Computed values

Calculations on epsilon-molybdic oxide with r2SCAN+rVV10 yield an E_f of -2.1 eV/atom. When MoO3 (Pnma) is measured, the formation enthalpy is -181.5 kcal/mol. Calculations on the (112̄0) surface of gadolinium orthoaluminate (R3̄c, No. 167) (outermost layer 2 O, subsurface O, from the bulk band edges) with r2SCAN yield an ionization energy of 7.0 eV.